First-principles data

OFR2 run on Pd [Fm-3m], (311) facet, 10.5 Å thin film (remark: doubtful: it includes the strain energy of another functional's geometry) finished: surface energy = 1.90 J/m² [measured: Pd (fcc, Fm-3m): mean surface energy = 2.1 J/m²]
rMS-RPBEl run on SnPb7S2Se2Te4 [I4mm] (remark: doubtful: it includes the strain energy of another functional's geometry) finished: energy of formation = -0.35 eV per atom
rMS-RPBEl run on FePd6Al [P4/mmm], Pb at the Al position, 1 out of 4 finished: density of states within about 0.4 eV of the Fermi level = 0.745 states/eV per atom, spin polarisation near the Fermi level = -13.57 %, net spin moment of the cell = 18.57 μB, largest spin moment on one atom = 3.469 μB
DFT-HSE06 run on MgSc2Se [R-3m] finished: theoretical band gap = 0.00 eV
SCAN+rVV10 run on InGa5As3Sb3 [Pm], neutral antisite In on the As sublattice (site 3 of 3), relative to the pure elements, supercell of 24 atoms (remark: doubtful: it includes the strain energy of another functional's geometry) finished: defect formation energy = 1.33 eV
DFT-PBEsol run on NpSbSe [P4/nmm], neutral Sb interstitial, 24-atom cell, from the pure elements finished: defect formation energy = 3.32 eV
optB88-vdW run on Hg2Sb12Se7Te14 [P1], near configuration (remark: doubtful: it includes the strain energy of another functional's geometry) finished: interaction energy of the pair (negative for attraction) = 0.025 eV
DFT-r2SCAN run on tetragonal zircon BiVO4 [I41/amd], W at the vanadium position, doped with 12.5% tungsten finished: net spin moment of the cell = 1 μB, largest spin moment on one atom = 0.718 μB
r2SCAN+D3(BJ) run on Ca3Lu4O9 [R3] finished: static permittivity = 15.5
r2SCAN+SOC run on Hf4Co7Ge6 [Im-3m], Ta at the Hf position, 1 out of 8 finished: substitution energy = 1.42 eV
DFT-HSE06 run on InGaAl4As6 [P3m1], neutral antisite Al on the As sublattice (site 2 of 6), relative to the pure elements, supercell of 48 atoms (remark: doubtful: it includes the strain energy of another functional's geometry) finished: defect formation energy = 3.99 eV
DFT-HSE06 run on NiAl8 [I4/mmm] finished: density of states within about 0.4 eV of the Fermi level = 0.352 states/eV per atom